DFT results

[rev-vdW-DF2//r²SCAN+rVV10] W(110) (clean surface), reaction Ta(NtBu)(NMe2)3 → Ta(NtBu)(NMe2)2* + NMe2* (Ta(NtBu)(NMe2)3 = (tert-butylimido)tris(dimethylamido)tantalum) at a full inhibitor layer of (dimethylamino)trimethylsilane (bound by SiMe3(NMe2) → SiC5H14N* + ½ H2; 2.0 per nm²), less one molecule per cell,, slab cell with a surface area of 1.48 nm² (remark: not checked against measurements): transition-state level, with the zero of energy at the separated reactants = -1.07 eV, reaction barrier from the adsorbed state = 0.55 eV, change in transition-state energy on inhibition, inhibited minus uninhibited, most favourable site on each surface = 2.65 eV, final-state energy with products adsorbed, relative to reactants at infinite separation = -1.64 eV
[rev-vdW-DF2] HMe-amd adsorbed on Al-terminated θ-CuAl2(001), HMe-amd: N,N'-dimethylacetamidine (remark: this method missed its lab check on binding energies): harmonic free energy of adsorption at 10 Pa and 200 °C = -0.54 eV, harmonic free energy of adsorption at 10 Pa and 300 °C = -0.22 eV, harmonic free energy of adsorption at 10 Pa and 400 °C = 0.10 eV
[r²SCAN] interstitial C at the asymmetric 53-degree grain boundary (12 -10 -2 3)/(-4 -6 10 13) in hcp Ru, MLFF-screened site, rank 24 out of 123 counting from the most stable, areal solute concentration 0.77 atoms/nm² (remark: not checked against measurements): binding energy relative to the solute's most stable bulk Ru site, negative when bound = -0.81 eV
[LDA] P42/nmc Ge:ZrO2 (12.5% Ge on the cation sublattice, dopants filling adjacent (100) cation planes in sequence, indexed in the polar-phase cell), Zr28Ge4O64 periodic cell, no epitaxial constraint, relaxed lattice (remark: the same calculation in r2SCAN+rVV10 missed its lab check): total energy relative to the ferroelectric orthorhombic phase (Pca21) = -1.5 meV per formula unit
[LAK on r²SCAN geometries] amorphous In-Ga mixed oxide with a molar In-to-Ga ratio of 1:2, Ga atom (bonded to 4 O; 3.92 Å from the defect) at interstitial H (charge -1; as a hydroxyl; nearest metals Ga at 2.5 Å, In at 2.6 Å, Ga at 2.6 Å, In at 2.8 Å and Ga at 2.9 Å) (remark: such values missed their lab check; a learned potential made the glass; metals trap two of the electrons, and in HSE06 such forms are almost never as stable as charge +1; includes a lasting rearrangement of the glass): NQCC C_Q for Ga-71 = 8.2 MHz
[r²SCAN] AuAl2 (Fm-3m), CaF2-type, under pure shear stress on (001) along [100] (remark: not checked against measurements; the structure may change to another form before the highest stress): critical engineering shear strain at the stress peak = 24.5 %
[RPBE] atomic F adsorbed on Mo(110), with half a layer of O in threefold hollows (2×1), areal density of adsorbates: 0.89 nm⁻²: shortest F-Mo bond length between adsorbate and surface = 2.10 Å
[RPBE//rev-vdW-DF2] Cl loss from adsorbed MoO(NH)Cl2 to give MoO(NH)Cl* and Cl* on β-Mo2N(001) with Mo/N termination (remark: this method puts whole depositions too far uphill): surface reaction energy ΔE, each adsorbate in its own cell = 0.28 eV